{"formula": "Li2BaSiSe4", "sg": "Ama2", "case": "temperature: 300", "xc": "PET-OMAD, anharmonic (SCPH), static frequency at 300 K, on a structure that the potential relaxed and DFT didn't", "lowest static optical phonon frequency at Γ (SCPH, ML potential, 300 K) [cm-1]": 49}